V₄AuAlC₂ in P6̄m2 by r²SCAN -> electrical resistivity at 300 K 26 μΩ·cm
TiAg₂In in F4̄3m, on the lattice of ZrAg2In by r²SCAN -> electrical resistivity at 300 K 59 μΩ·cm
CoAl4 in I4/mmm, +1.12% shear strain between [110] and [001] by r²SCAN -> electrical resistivity at 300 K 8 μΩ·cm
PdIn in P2₁3 by GGA-PBEsol -> electrical resistivity at 300 K 12 μΩ·cm